alpha-O₅V₂ by r2SCAN+rVV10 => net spin moment 0.00 Bohr magnetons per atom
Ru₇ScTi₆ in No. 148, (32̄1̄2) surface by DFT-r2SCAN => work function 4.43 eV